CaIn4BiSb (Cm) was studied in LDA, where its ΔHf equals -0.2 eV/atom. V₃ZnCu (No. 107) was studied in HSE06 (remark: doubtful: it includes the strain energy of another functional's geometry), where its ΔHf equals 0.0 eV/atom. CuAu2Ag6Sn3 (C2/m) was studied in rev-vdW-DF2 (remark: doubtful: it includes the strain energy of another functional's geometry), where its ΔHf equals 0.1 eV/atom. Within HSE06, W₅Cr (No. 123) is found to have a ΔHf of 0.2 eV/atom. Within SevenNet-0 (machine-learned potential), LaNiPtGa (No. 160) is found to have a ΔHf of -0.8 eV/atom. ordered PbGe₀.₂₅Sn₀.₇₅ (No. 38) was studied in r2SCAN, where its ΔHf equals 0.1 eV/atom. CdZn₄S₄Te (No. 160) was studied in AM05 (remark: doubtful: it includes the strain energy of another functional's geometry), where its ΔHf equals -0.6 eV/atom. CsZnTlF₄ (No. 107) was studied in WC, where its ΔHf equals -2.3 eV/atom. Within PBEsol, Cs3CdH5 (I4/mcm) is found to have a ΔHf of -0.2 eV/atom. CaIrZn (No. 74) was studied in N12, where its ΔHf equals -0.3 eV/atom. CdHg₂Se₃ (No. 36) was studied in r2SCAN, where its ΔHf equals -0.4 eV/atom. Within PBEsol, InZn₂Sn (No. 225) is found to have a ΔHf of 0.1 eV/atom.